Task: estimate the ωB97M-V//ωB97X-D3(BJ) result for the Sn⁺ + O + 2e⁻ channel of gas-phase SnO electron ionization (remark: not checked against measurements).
Answer: thermochemical threshold energy at 0 K 12.28 eV

Q: What does LAK on r2SCAN geometries give for a Zn atom (neighbours O at 1.88, 1.92, 1.98 and 2.18 Å; nearest metal In at 3.00 Å; 1.92 Å from the defect) at an O vacancy (charge +1; the missing O was bonded to 1 In and 3 Zn; nearest metals Zn at 1.9 Å, Zn at 2.0 Å, In at 2.2 Å, Zn at 2.4 Å and Ga at 3.4 Å) in glassy InGaZnO4 (remark: not checked against measurements; a learned potential made the glass; it may ionize in a larger cell; the isotropic part lacks core polarization; this form is never the stable one in HSE06)?
A: The isotropic ⁶⁷Zn hyperfine coupling is 29.7 MHz, the principal ⁶⁷Zn hyperfine value (smallest in size) is 27.9 MHz, the principal ⁶⁷Zn hyperfine value (middle in size) is 28.1 MHz and the principal ⁶⁷Zn hyperfine value (largest in size) is 33.0 MHz.